formula	symmetry	system	functional	remark	result
YCuSe2	C2/m, No. 12	Mg_Cu	r2SCAN with HSE06 band edges	-	(+/0) thermodynamic transition level above the valence band edge 1.91 eV; (+/0) thermodynamic transition level below the conduction band edge 0.06 eV
(010) Si2Se surface	Cmcm, No. 63	top layer Se, then Si	r2SCAN+rVV10	-	change in distance of the outermost Se atoms from the slab midplane on relaxation 0.00 angstrom
KAs4O6(N3)	P6/mmm, No. 191	(11-20) slab, top layer a half-occupied layer of O, then KAs4O2N3, from the bulk band edges	r2SCAN	-	ionization potential (IP) 5.0 eV
NiRhP	P4/nmm	(100) surface, ending in NiRhP over NiRhP	r2SCAN	-	surface formation energy 1.9 J/m2
Ru0.25Ag0.75	P63/mmc, No. 194	random alloy	r2SCAN	-	⟨dNN(Ru–Ru)⟩ 2.60 angstrom; mean nearest-neighbor Ru–Ag bond distance 2.92 angstrom; ⟨dNN(Ag–Ag)⟩ 2.86 angstrom
beta-Si3N4	-	Ge_Si-P_Si associate	HSE06	Ge_Si–P_Si(-3) has rearranged away from the named sites; some electrons of Ge_Si–P_Si(-3) may be the host's own	(-/3-) thermodynamic transition level above the valence band edge 5.03 eV; (-/3-) thermodynamic transition level below the conduction band edge 0.75 eV
AlB2-type TaB2	P6/mmm, No. 191	dilute Sb solute	r2SCAN	it replaces Ta; with a chemical potential of -1.32 eV for the replaced atom	solution enthalpy referenced to the pure solute element 6.35 eV
(110) tetragonal perovskite SrZrO3 surface	-	top layer O, then Zr2O2, from the bulk band edges	r2SCAN	-	electron affinity (EA) 1.7 eV
SrO2	Pnma, No. 62	H_i	HSE06	further charges may be stable	(+/-) thermodynamic transition level above the valence band edge 0.71 eV; (+/-) thermodynamic transition level below the conduction band edge 3.54 eV
Ni0.625Co0.375O	Fm-3m	random alloy	r2SCAN+U	-	mean nearest-neighbor Ni–O bond distance 2.10 angstrom; mean nearest-neighbor Co–O bond distance 2.12 angstrom
(101) AgCu2PS4 surface	I-42m, No. 121	top layer a half-occupied layer of Ag, then S	r2SCAN	-	surface formation energy 0.4 J/m2
(001) SrGaH5 surface	Pnma, No. 62	top layer H (out of GaH3), then GaH2 (out of GaH3) and 2 H	r2SCAN	-	surface formation energy 0.4 J/m2
C16H16O5S	P-1, No. 2	N_O, site 2i at 0.38 0.75 0.55, in equilibrium with the phases into which the crystal would decompose	r2SCAN+rVV10 with HSE06 band edges	-	defect formation enthalpy with the Fermi energy at midgap 1.32 eV
hexagonal Pd2Ge	P-62m, No. 189	dilute P solute	r2SCAN	it replaces Ge; with a chemical potential of -1.15 eV for the replaced atom	solution enthalpy referenced to the pure solute element -1.32 eV
Ga4SnS7	Pc, No. 7	S_Sn, in the growth that favours it most	r2SCAN with HSE06 band edges	-	defect formation enthalpy with the Fermi energy at midgap 1.85 eV
CdSiAs1.786P0.214	I-42d	random alloy	r2SCAN	-	mean atomic volume 24 Å³/atom
ordered Mg0.5Zn0.5Se	I-42d, No. 122	Se_i	r2SCAN+rVV10 with HSE06 band edges	-	PL FWHM (300 K, electron capture, initial charge +1) 0.33 eV
Tb4Sb3	I-43d	dilute Cu solute	r2SCAN+rVV10	it replaces Sb	solution enthalpy at the solid solubility limit 0.55 eV; volume change -7.0 Å³ per solute atom
baddeleyite-type HfO2	-	Al_Hf-F_i associate	PBE0	Al_Hf–F_i(0) can rearrange into a lower defect; Al_Hf–F_i can rearrange into a lower defect; the host may rearrange around F_i(0); F_i can rearrange into a lower defect	binding energy Eb for Al_Hf[0] + F_i[0] -> (Al_Hf–F_i)[0] (energy released on pairing) 2.13 eV
rutile TiO2	P42/mnm, No. 136	v_O-v_Ti associate	HSE06	sensitive to the host's soft mode; the host may rearrange around v_O–v_Ti(+2); a lower state of v_O–v_Ti(+2) may be missing; shallow levels aren't counted	highest stable charge state 2 e
AgCdAlTe3	Cm, No. 8	H_i	HSE06	-	(+/-) thermodynamic transition level above the valence band edge 0.53 eV; (+/-) thermodynamic transition level below the conduction band edge 0.80 eV
Pb4O(BO3)(PO4)	P21/c	S on O's site, site 4e at 0.21 0.72 0.16	r2SCAN with HSE06 band edges	further charges may be stable	(4+/2+) thermodynamic transition level above the valence band edge 0.73 eV; (4+/2+) thermodynamic transition level below the conduction band edge 3.19 eV; (2+/0) thermodynamic transition level above the valence band edge 0.86 eV; (2+/0) thermodynamic transition level below the conduction band edge 3.06 eV
MgZrN2	R-3m, No. 166	N_i	r2SCAN with HSE06 band edges	further charges may be stable	(3+/2+) thermodynamic transition level above the valence band edge 0.35 eV; (3+/2+) thermodynamic transition level below the conduction band edge 1.69 eV; (2+/+) thermodynamic transition level above the valence band edge 0.81 eV; (2+/+) thermodynamic transition level below the conduction band edge 1.23 eV; (+/-) thermodynamic transition level above the valence band edge 1.32 eV; (+/-) thermodynamic transition level below the conduction band edge 0.72 eV
c-Si	-	In_Si-Te_Si associate	HSE06	-	(+/0) thermodynamic transition level above the valence band edge 1.06 eV; (+/0) thermodynamic transition level below the conduction band edge 0.08 eV